We ran PET-OMat-S (machine-learned potential) on ordered Sr0.5Ca0.5Sb2 [P-1] and found that its G_VRH is 16.85 GPa, its VRH-averaged elastic modulus E is 42.56 GPa, its ω_max(Γ) of the simulation cell is 157.9 cm⁻¹, its energy relative to the composition-weighted average of SrSb2 and CaSb2 in their P21/m forms is 8.925 meV atom⁻¹, its Poisson's ratio νH in the Hill approximation is 0.263 and its longitudinal wave velocity of the polycrystalline aggregate is 3.087 km/s.

We ran PET-MAD-S 1.6 (machine-learned potential) on ordered Zr0.5Ti0.5TaB2 [Pmm2] and found that its G_VRH is 169.8 GPa, its VRH-averaged elastic modulus E is 401.1 GPa, its Poisson's ratio νH in the Hill approximation is 0.181, its longitudinal wave velocity of the polycrystalline aggregate is 6.689 km/s, its transverse elastic wave velocity in the polycrystal is 4.175 km/s and its θD from the mean sound velocity is 605.1 K.

When ordered Ga0.5Al1.5BAs3 [P3m1] is calculated with PET-OMAD-S (machine-learned potential), the G_VRH is 44.07 GPa, the VRH-averaged elastic modulus E is 111.7 GPa, the c11 is 138.0 GPa, the c12 is 48.95 GPa, the c13 is 42.80 GPa and the c33 is 177.2 GPa.

We ran DFT (PBEsol) on HgSbP [R3m] and found that its G_VRH is 8.45 GPa, its VRH-averaged elastic modulus E is 22.91 GPa, its c11 is 59.03 GPa, its c12 is 30.56 GPa, its c13 is 18.61 GPa and its c33 is 22.47 GPa.

We ran MACE-MPA-0 (machine-learned potential) on Au3ScLuLa [I4/mmm] and found that its G_VRH is 31.00 GPa, its VRH-averaged elastic modulus E is 82.84 GPa, its c11 is 129.8 GPa, its c12 is 54.83 GPa, its c13 is 62.81 GPa and its c33 is 140.3 GPa.

When ZrLiKF6 [P312] is calculated with DFT (PBEsol), the G_VRH is 12.19 GPa, the VRH-averaged elastic modulus E is 31.55 GPa, the c11 is 49.56 GPa, the c12 is 22.27 GPa and the c13 is 15.64 GPa.

We ran EAM (force field) on Ta2CoAl3 [R-3m] (remark: doubtful: it relaxed to a cell whose proportions differ from the given one's by over 8%) and found that its G_VRH is 36.53 GPa, its VRH-averaged elastic modulus E is 99.97 GPa, its c11 is 169.3 GPa, its c12 is 99.47 GPa, its c13 is 100.8 GPa and its c33 is 201.1 GPa.

When ordered In0.2Ga0.6Al0.2P [R3m] is calculated with SevenNet-l3i5 (machine-learned potential), the G_VRH is 36.74 GPa, the VRH-averaged elastic modulus E is 93.34 GPa, the c11 is 120.2 GPa, the c12 is 41.86 GPa, the c13 is 36.34 GPa and the c33 is 140.4 GPa.

When Cu2BeGeS4 [I-42m] is calculated with PET-OMAD-S (machine-learned potential), the G_VRH is 41.12 GPa, the VRH-averaged elastic modulus E is 106.5 GPa, the c11 is 117.2 GPa, the c12 is 67.60 GPa, the c13 is 70.32 GPa and the c33 is 130.6 GPa.

When antiperovskite TlY3C is calculated with PET-OMAD-S (machine-learned potential), the G_VRH is 63.61 GPa, the VRH-averaged elastic modulus E is 150.1 GPa, the c11 is 169.4 GPa, the c12 is 32.49 GPa, the c44 is 60.59 GPa and the Poisson's ratio νH in the Hill approximation is 0.180.

We ran PET-OMAD-S (machine-learned potential) on Mg2AgAlSe4 [I-42m] and found that its G_VRH is 16.04 GPa, its VRH-averaged elastic modulus E is 43.60 GPa, its c11 is 66.36 GPa, its c12 is 45.91 GPa, its c13 is 44.29 GPa and its c33 is 63.24 GPa.

When RuLa2LiO6 [C2/m] is calculated with SevenNet-l3i5 (machine-learned potential) (remark: not the ground state), the G_VRH is 40.52 GPa, the VRH-averaged elastic modulus E is 106.0 GPa, the Poisson's ratio νH in the Hill approximation is 0.308, the longitudinal wave velocity of the polycrystalline aggregate is 4.793 km/s, the transverse elastic wave velocity in the polycrystal is 2.524 km/s and the θD from the mean sound velocity is 361.3 K.

We ran MACE-MPA-0 (machine-learned potential) on Al2VTi5C4 [P-3m1] and found that its G_VRH is 105.2 GPa, its VRH-averaged elastic modulus E is 256.3 GPa, its c11 is 342.4 GPa, its c12 is 116.7 GPa, its c13 is 65.78 GPa and its c33 is 225.4 GPa.

We ran SevenNet-0 (machine-learned potential) on Ag8TeF6 [R-3] and found that its G_VRH is 12.72 GPa, its VRH-averaged elastic modulus E is 35.44 GPa, its c11 is 62.82 GPa, its c12 is 38.55 GPa, its c13 is 57.15 GPa and its c33 is 113.7 GPa.

We ran SevenNet-l3i5 (machine-learned potential) on AlGa2Zr [I-4m2] and found that its G_VRH is 35.68 GPa, its VRH-averaged elastic modulus E is 96.58 GPa, its c11 is 155.1 GPa, its c12 is 125.6 GPa, its c13 is 64.83 GPa and its c33 is 172.3 GPa.

We ran PET-OMAD-S (machine-learned potential) on HfTa3P4 [Pm-3m] and found that its G_VRH is 63.02 GPa, its VRH-averaged elastic modulus E is 169.8 GPa, its c11 is 392.2 GPa, its c12 is 82.18 GPa, its c44 is 30.92 GPa and its Poisson's ratio νH in the Hill approximation is 0.347.